DFT results

| compound | system | theory | remark | result |
|---|---|---|---|---|
| fluorine interstitial (F_i) in a-In-Ga-Zn-O with In:Ga:Zn = 2:3:1 | site of a twofold-coordinated fluoride anion at charge -1, F–In distances of 2.22 and 2.29 Å, Fermi energy at the conduction band edge, with respect to ½F2 | HISS | a learned potential made the glass; not checked against measurements; one site in one model | charged-state formation energy (q = -1) -4.16 eV |
| CH on Co/Si-terminated CoSi(100) in the presence of preadsorbed silicon (12.8 × 10¹⁴ atoms/cm²) | slab cell with a surface area of 1.17 nm² | optB88-vdW//rev-vdW-DF2 | the same calculation in rev-vdW-DF2 missed its lab check on clean surfaces | formation energy with CH4(g) and H2(g) as reference states 1.57 eV; ΔE_ads relative to the clean surface (positive = weaker adsorption) 0.30 eV |
| F_O in a-InGaZnO4 | n-type limit (EF at the CBM), chemical potentials set by ½F2 and ½O2, original first shell of the O site: Ga at 2.02 Å, In at 2.11, 2.16 and 2.29 Å | DFT-r2SCAN | a learned potential made the glass; not checked against measurements; one site in one model | charged-state formation energy (q = +1) -1.25 eV |
| oxygen interstitial (O_i) in a-In-Ga-Zn-O with In:Ga:Zn = 3:2:1 | at a site where it rests at charge 0 as a peroxide ion, with O bonded to In at 2.11 Å, In at 2.34 Å, In at 2.56 Å, and O bonded to In at 2.17 Å, In at 2.26 Å, In at 2.31 Å, Fermi level at the conduction band minimum, against ½O2 | HISS | a learned potential made the glass; not checked against measurements, and a related check on crystals missed; a single hole may be bound too weakly; one site in one model; includes a lasting rearrangement of the glass | charged-state formation energy (q = -1) 0.11 eV |
| CH3N(CH2)CH3 adsorbed on Ni(111) | - | optB88-vdW//rev-vdW-DF2 | the same calculation in rev-vdW-DF2 missed its lab check | formation energy E_f with respect to gaseous CH4, NH3 and H2 2.00 eV |
| interstitial O in amorphous In-Zn oxide (In:Zn = 5:1) | at a site where it rests at charge 0 as a peroxide ion, with O bonded to Zn at 1.98 Å, Zn at 2.05 Å, In at 2.22 Å, and O bonded to Zn at 2.01 Å, In at 2.42 Å, In at 2.44 Å, Fermi level at the conduction band minimum, against ½O2 | HISS | a learned potential made the glass; not checked against measurements, and a related check on crystals missed; a single hole may be bound too weakly; one site in one model | charged-state formation energy (q = -1) 0.27 eV |
| CH3C(CH2)N adsorbed on the NiSi (010) facet terminated by nickel and silicon (b axis shortest, c axis longest) | - | rev-vdW-DF2 | this method missed its lab check | formation energy E_f with respect to gaseous CH4, NH3 and H2 1.86 eV |
| ZnBr(ads) on W(110) | - | r2SCAN+rVV10//rev-vdW-DF2 | the same calculation in rev-vdW-DF2 missed its lab check; some starts fell apart, so it may be short-lived | formation energy referenced to solid Zn and gas-phase HBr and H2 -2.16 eV |
| MoO(C6H6)(ads) on Mo(321) | - | rev-vdW-DF2 | this method missed its lab check | formation energy w.r.t. Mo(s) + CH4(g) + H2O(g) + H2(g) 2.22 eV |
| acac adsorbed on Ir(211) | acac: acetylacetonate | RPBE//rev-vdW-DF2 | the same calculation in rev-vdW-DF2 missed its lab check | formation energy E_f with respect to gaseous CH4, H2O and H2 5.29 eV |
| holes self-trapped as a peroxide in the +2 charge state in amorphous indium zinc oxide (In:Zn atomic ratio 1:3) | on atoms within a few Å of an O site at the top of the valence band, originally bonded to Zn at 1.91 Å, Zn at 1.93 Å, Zn at 1.97 Å, Zn at 2.18 Å, Fermi level at the conduction band minimum, against the perfect film | HISS | a learned potential made the glass; not checked against measurements, and a related check on crystals missed; one site in one model | charged-state formation energy (q = +2) 3.14 eV |
| AlH2(N(CH3)3) adsorbate on the Al/Sc-terminated (111) surface of Al3Sc | - | rev-vdW-DF2 | this method missed its lab check | formation energy w.r.t. Al(s) + CH4(g) + NH3(g) + H2(g) 1.07 eV |